Computed values

We ran ωB97M-V//ωB97X-D3(BJ) on the gas-phase dissociation BMe2(StBu)⁺ → BMe2 + StBu⁺ (rearranged) (remark: not checked against measurements) and found that its dissociation energy at 0 K is 2.29 eV.